Calculated properties

Calculations on monoclinic ordered In0.625Ga0.375Te (C2) (+0.75% shear strain between [100] and [010]) with r²SCAN yield a mean nearest-neighbour (NN) spacing of 2.773 Å, a minimum first-shell coordination distance d_min of Te of 2.645 Å and a maximum first-shell bond length around tellurium of 3.247 Å.
Calculations on KSrZrNbO6 (P4/nmm) (+0.75% biaxial strain in the (001) plane) with r²SCAN yield a computed direct band gap of 1.381 eV.
With PBE+U, we obtain for tetragonal LiAgMnF4 (P4122) a volume of 13.7 Å^3/atom.
Calculations on cubic lead zirconate with GGA-PBE yield a theoretical density of 7.855 g cm⁻³, a mean nearest-neighbour (NN) spacing of 2.265 Å, an a of 4.184 Å and a mean distance d_avg of the 6 nearest atoms from the Zr site of 2.092 Å. As measured, it has a density of 7.9826 g/cm³ (cubic perovskite, 520 K, X-ray density from lattice constant) and a = 4.16 Å (cubic perovskite, paraelectric, 523 K).
With rev-vdW-DF2, we obtain for PbSnS3 (R3m) a volume of 24.5 Å^3/atom.
With PBE0@PBE, we obtain for rhombohedral molybdenum disulfide (-1.5% biaxial strain in the (0001) plane) a computed band gap of 1.95 eV.
With GGA-PBEsol, we obtain for CsLiZnF4 (P4/mmm) an electron effective mass of 0.52 m_e.
Calculations on LaAlSc2O6 (R32) with MACE-MPA-0 (machine-learned potential) yield a volume of 12.7 Å^3/atom.
Calculations on hexagonal RbNaBeF4 (P63) with vdW-DF-cx yield a computed band gap of 6.37 eV.
With HSE03, we obtain for monoclinic NaCu3S2 (C2/m) a computed direct band gap of 1.270 eV.
With PET-MAD-S 1.6 (machine-learned potential), we obtain for trigonal PtCu2 (P-3m1) (+0.5% biaxial strain in the (0001) plane) (remark: without LO-TO splitting) a maximum zone-center phonon frequency (no LO-TO splitting) of 242 cm-1.
With r²SCAN, we obtain for RuPtPdNi (Pmmm) a density of states within about 0.2 eV of the Fermi energy of 1.397 states/eV per atom.